Calculated properties

At the r²SCAN with half a core hole level, an O atom (of a hydroxyl; neighbours Ga at 1.87 Å (which has 4 O), Ga at 1.99 Å (5 O); H at 0.969 Å; 0.97 Å from the defect) at interstitial H (charge +1; as a hydroxyl; nearest metals Ga at 2.4 Å, Ga at 2.5 Å, Ga at 2.6 Å, Ga at 3.0 Å and Ga at 3.4 Å) in amorphous In-Ga-O with In:Ga = 1:5 (remark: such values missed their lab check; a learned potential made the glass) shows a shift of the onset of the O K-edge absorption (relative to the same atom without the defect) of 1.64 eV and a shift of the centroid of the O K-edge absorption (relative to the same atom without the defect) of 0.94 eV.